DFT results

According to DFT (PBEsol), a (001)-oriented film of NiGe (approx. thickness 9 Å, Si instead of the outermost Ge) (remark: doubtful) has a density of electronic states g(E) within roughly 0.2 eV on either side of the Fermi level of 0.505 states/eV per atom.

According to DFT (PBEsol), the point defect Fe_Cu in B2 CuZn (with 6.25% iron) has a unit-cell parameter a of 2.902 angstrom, an average of the 8 shortest interatomic distances from the doping site of 2.503 angstrom and a relative change in volume per atom of -0.388 %.

At the HSE06@PBE level, HfGeO4 [I-4m2, No. 119] shows a calculated Eg of 4.3 eV.

At the DFT (PBE) level, the (100) facet of Ni2CuSn [Ama2, No. 40] (8.5 Å thick film) (remark: doubtful: it includes the strain energy of another functional's geometry) shows a surface energy per unit area of 1.3 J/m2.

According to DFT-LDA, SiGe3N4O2 [P1] has a mean separation ⟨d⟩ between germanium and its 4 closest neighbors of 1.801 angstrom.

According to PET-MAD-S 1.6 (machine-learned potential), Ag5AuInSn [I212121, No. 24] has a modulus of rigidity (Hill average) of 16.75 GPa, an aggregate Young's modulus Y (VRH) of 46.88 GPa, a highest Γ-point phonon frequency of the simulation cell of 145.5 cm⁻¹ and a mixing enthalpy with respect to P4/mmm Ag6InSn and P4/mmm Au6InSn of -18.20 meV/atom.

According to PBEsol+U, SrEuTi2O6 [Fm-3m] has a magnetic moment of 0.7 μB per atom.

According to HSE06@PBE, B2AsSb [R3m, No. 160] has a calculated Eg of 1.2 eV.

According to DFT (PBE), the point defect Mn_Ir (next to 4 Co and 8 Ir) in CoIr [P4/nmm, No. 129] (with 25% manganese) has a density of electronic states g(E) within roughly 0.4 eV on either side of the Fermi level of 1.257 states/eV per atom, a spin polarization ratio near the Fermi energy of -31.17 %, a total magnetic moment per cell of 9.366 Bohr magnetons and a maximum atom-resolved spin moment of 2.693 Bohr magnetons.

According to PET-OMAD-S (machine-learned potential), PbCdSeTe [R3m, No. 160] has a mean atomic volume of 28 Å³ per atom.

At the DFT (PBE) level, ZrTiC2 [R-3m, No. 166] (remark: doubtful: it includes the strain energy of another functional's geometry) shows a ΔEf of -0.8 eV atom⁻¹.

At the DFT (PBEsol) level, the (11-20) facet of HfMoN2 [P-6m2, No. 187] (5.9 Å thick film) shows a surface energy per unit area of 2.5 J/m2.